Computed values

According to r2SCAN+SOC, BaAg2Al2 (P4/nmm) (remark: doubtful: it includes the strain energy of another functional's geometry) has a formation energy from the elements of -0.22 eV per atom.

At the rev-vdW-DF2 level, the La_Ir× defect in ZnIrLa (No. 62) (24-atom supercell) shows an electronic density of states near the Fermi level (within about 0.4 eV) of 0.587 states/eV per atom.

According to CAM-B3LYP, BiRaO2I (No. 15) has a calculated largest E_g near the Fermi energy of 6.706 eV and a calculated energy gap between occupied and unoccupied states of 6.706 eV.

According to DFT-r2SCAN, the (11-20) facet of InV4C2As (No. 187) (film thickness 4.5 Å) has a specific surface energy of 2.22 J m-2.

According to DFT-r2SCAN, the Sn_Ga defect in GaZn3Sr (No. 107) (1 out of 5) has an a of 4.360 Å, a c lattice constant of 10.75 Å, an average distance from the dopant site to its 5 nearest neighbors of 2.748 Å and a per-atom volume change ΔV/V_0 of 1.849 %.

According to DFT-r2SCAN, the Au_Cu defect in CuRu2Ti3 (No. 123) (1 out of 4) has an a of 3.074 Å, a c lattice constant of 9.265 Å, an average distance from the dopant site to its 8 nearest neighbors of 2.734 Å and a per-atom volume change ΔV/V_0 of 1.621 %.

At the MACE-MPA-0 (machine-learned potential) level, N substituting for B in Sc2Rh5ZnB2 (P4/mbm) (1 in 8) shows an energy of substitution of 2.12 eV.

According to DFT-PBEsol, Fe2Ge (I4/mmm) has a frequency of the lowest Γ-point optical mode (negative values denote imaginary frequencies) of 157.3 cm⁻¹.